DFT results

amorphous InGaZnO4 of low density (5.53 g/cm³), O atom (bonded to 2 Ga and 1 Zn at 1.87 to 2.03 Å), defect-free, quenched sample 3
functional: r²SCAN
remark: such values missed their lab check; a learned potential made the glass
¹⁷O QCC (C_Q): 4.38 MHz
quadrupole asymmetry parameter η: 0.24